Simulation summary

With AM05, we obtain for tetragonal Nb$_8$Pb (space group I4/mmm, No. 139) an electronic DOS in a window of about ±0.4 eV centered on the Fermi energy of 1.073 states/eV per atom.
Calculations on a Se atom occupying a F lattice site (2-fold site) in monoclinic PdAgF$_4$ (space group C2/c, No. 15) (1 in 16) with OFR2 yield an electronic DOS in a window of about ±0.4 eV centered on the Fermi energy of 0.294 states/eV per atom.
With LDA, we obtain for tetragonal BaYCo$_4$P$_4$ (space group P4/mmm, No. 123) (remark: doubtful: the cells may be in different spin or electronic states, so their differences needn't come from the stated change) an electronic DOS in a window of about ±0.4 eV centered on the Fermi energy of 0.769 states/eV per atom.
With HSE, we obtain for tetragonal HfTa$_2$Ge$_2$ (space group P4/mbm, No. 127) an electronic DOS in a window of about ±0.4 eV centered on the Fermi energy of 0.235 states/eV per atom.
Calculations on a Mg atom occupying a Zn lattice site in tetragonal CaZn$_2$GaAl (space group I-4m2, No. 119) (1 in 10) with BEEF-vdW yield an electronic DOS in a window of about ±0.4 eV centered on the Fermi energy of 0.353 states/eV per atom.
With SOGGA, we obtain for CrB-type nickel monoboride an electronic DOS in a window of about ±0.4 eV centered on the Fermi energy of 0.303 states/eV per atom.
With GGA-PBEsol, we obtain for a neutral Te vacancy (site 1 of 2) in La4AsTe3 (space group R-3m) (32-atom cell) an electronic DOS in a window of about ±0.4 eV centered on the Fermi energy of 0.627 states/eV per atom.
With HSE, we obtain for a neutral La-site vacancy (next to 1 Ga, 3 La and 2 Si) in triclinic La$_8$Ga$_2$Si (space group P-1, No. 2) (33-atom cell) an electronic DOS in a window of about ±0.4 eV centered on the Fermi energy of 0.801 states/eV per atom.
Calculations on Au3Cd5 (space group C2/c) with LDA yield an electronic DOS in a window of about ±0.4 eV centered on the Fermi energy of 0.226 states/eV per atom.
With r²SCAN, we obtain for a N atom occupying a B lattice site (site 3 of 3) in tetragonal gadolinium tetraboride (space group P4/mbm, No. 127) (1 in 32) an electronic DOS in a window of about ±0.4 eV centered on the Fermi energy of 0.148 states/eV per atom, a near-E$_F$ spin polarization of -10.00 %, a net μ$_{spin}$ per cell of 56.05 μB and a largest on-site spin moment of 6.993 μB.
With HISS, we obtain for monoclinic Ag$_2$InSe$_2$S (space group Cc, No. 9) an electronic DOS in a window of about ±0.4 eV centered on the Fermi energy of 0.452 states/eV per atom.
Calculations on tetragonal Ni$_{10}$Ag$_2$ZnSb$_3$ (space group P4mm, No. 99) (middle pair) with r²SCAN yield an electronic DOS in a window of about ±0.4 eV centered on the Fermi energy of 0.632 states/eV per atom and a binding energy E$_b$ of the defect pair (negative for attraction) of -1.006 eV.
With GGA-PBEsol, we obtain for cubic YCu$_3$O$_4$ (space group Pm-3n, No. 223) an electronic DOS in a window of about ±0.4 eV centered on the Fermi energy of 0.391 states/eV per atom.
Calculations on Li substituting for Ag in AgZn7Ga4 (space group P-3m1) (1 in 4) with r²SCAN+SOC yield an electronic DOS in a window of about ±0.4 eV centered on the Fermi energy of 0.261 states/eV per atom.
Calculations on cubic V$_{12}$GaCoRh$_2$ (space group Fm-3, No. 202) with BLYP yield an electronic DOS in a window of about ±0.4 eV centered on the Fermi energy of 1.165 states/eV per atom.
Calculations on hexagonal SrHf$_3$As$_4$ (space group P6$_3$/mmc, No. 194) with r²SCAN+D3(BJ) yield an electronic DOS in a window of about ±0.4 eV centered on the Fermi energy of 0.325 states/eV per atom.
With GAM, we obtain for orthorhombic La$_2$Ni$_3$RhGe$_4$ (space group C222, No. 21) an electronic DOS in a window of about ±0.4 eV centered on the Fermi energy of 0.676 states/eV per atom.
With HSE, we obtain for monoclinic Fe$_2$PdCo$_6$ (space group C2/m, No. 12) an electronic DOS in a window of about ±0.4 eV centered on the Fermi energy of 0.416 states/eV per atom, a near-E$_F$ spin polarization of -50.30 % and a largest on-site spin moment of 3.309 μB.
Calculations on a neutral Ru-site vacancy in tetragonal LaRuGe (space group P4/nmm, No. 129) (24-atom cell) with GGA-PBEsol yield an electronic DOS in a window of about ±0.4 eV centered on the Fermi energy of 0.758 states/eV per atom.
Calculations on orthorhombic Ti$_2$Al$_3$Pt$_3$ (space group Pmmn, No. 59) with r²SCAN yield an electronic DOS in a window of about ±0.4 eV centered on the Fermi energy of 0.619 states/eV per atom, a Voigt–Reuss–Hill shear modulus of 71.57 GPa, a Young's modulus E in the Hill approximation of 187.9 GPa, a Poisson's ratio (Voigt–Reuss–Hill average) of 0.313, a longitudinal sound velocity v$_l$ (polycrystalline) of 5.033 km/s and an isotropic aggregate V$_S$ of 2.627 km/s.
With r²SCAN-L, we obtain for orthorhombic W$_2$MoGe$_3$Si$_3$ (space group Fmm2, No. 42) an electronic DOS in a window of about ±0.4 eV centered on the Fermi energy of 0.185 states/eV per atom.
With HSE, we obtain for a neutral Ru antisite on the Si site (site 1 of 2) in tetragonal RuCoNi$_2$Si$_8$ (space group I4/mmm, No. 139) (24-atom cell) an electronic DOS in a window of about ±0.4 eV centered on the Fermi energy of 0.214 states/eV per atom.
Calculations on a Sn atom occupying a Zr lattice site (site 3 of 3) in triclinic HfZr$_5$N$_5$ (space group P-1, No. 2) (1 in 15) with r²SCAN yield an electronic DOS in a window of about ±0.4 eV centered on the Fermi energy of 0.367 states/eV per atom.
Calculations on a neutral B interstitial in orthorhombic Sc$_4$Sb$_3$Te (space group Cmmm, No. 65) (32-atom cell) with WC yield an electronic DOS in a window of about ±0.4 eV centered on the Fermi energy of 0.404 states/eV per atom.